[r2SCAN] Mn₂Co₃Ga [#164]: net magnetization = 0.00 μ_B/atom
[r2SCAN] Tl2U3OsO12 [Cm]: net magnetization = 0.00 μ_B/atom
[r2SCAN+U] Li₂Co(CO₃)(SO₄) [#11]: net magnetization = 0.00 μ_B/atom
[r2SCAN] Ca₅GaGe₂ [#140]: net magnetization = 0.00 μ_B/atom
[r2SCAN] La₂RuN₃ [#71]: net magnetization = 0.00 μ_B/atom
[r2SCAN] K2Fe2CrSe4 [C2/m]: net magnetization = 0.00 μ_B/atom
[r2SCAN] La₆MgSn [#123]: net magnetization = 0.07 μ_B/atom
[r2SCAN] PdScF6 [P-1]: net magnetization = 0.00 μ_B/atom
[r2SCAN+U] Ba₄LaTi₅O₁₅ [#12]: net magnetization = 0.04 μ_B/atom
[r2SCAN] Hf₂Zr₃Sb₃ [#193]: net magnetization = 0.16 μ_B/atom
[r2SCAN] AgRhIrO₆ [#163]: net magnetization = 0.00 μ_B/atom
[r2SCAN] TiVCu₄In₂ [#123]: net magnetization = 0.00 μ_B/atom
[r2SCAN+rVV10] CuUBr6 [C2]: net magnetization = 0.12 μ_B/atom
[r2SCAN+U] Ti₂NbO₆ [#162]: net magnetization = 0.00 μ_B/atom
[r2SCAN+U] KZrVF₇ [#52]: net magnetization = 0.30 μ_B/atom
[r2SCAN] Ba₂Sr₂Ca₁₅ [#166]: net magnetization = 0.04 μ_B/atom